According to optB88-vdW//rev-vdW-DF2, the reaction CH3C(CH2)N* + O* → CH3C(CH)N* + OH* on Mo(110) (remark: the same calculation in rev-vdW-DF2 missed its lab check) has a ΔE‡ from the separately adsorbed reactants of 1.31 eV.